{"compound": "substrate-free HfO2 film with a thickness of 8 cation layers, cut parallel to the (101) plane of the polar Pca21 crystal", "system": "polar axis c, at -3% biaxial strain, with 1 × (OH⁻ added on the positive face and H⁺ added on the negative face) per 34 Å² cell", "method": "LDA on r²SCAN+rVV10 geometries", "remark": "not checked against measurements; rough, as the bare film leaves this phase", "adsorption energy ΔE_ads of H2O on the bare slab, normalized per pair of surface charges added (negative if stabilizing) [eV]": -3.941}
{"compound": "substrate-free ZrO2 film with a thickness of 6 cation layers, cut parallel to the (001) plane of the polar Pca21 crystal", "system": "polar axis c, with 2 HCl taken up on each face per 27 Å² cell, faces named by its polarization as cut", "method": "r²SCAN on r²SCAN+rVV10 geometries", "remark": "not checked against measurements; the film left that phase as it relaxed, and what it became depends on the search; rough, as the bare film leaves this phase", "binding energy per adsorbed HCl relative to the pristine film (negative for favorable binding) [eV]": -1.488}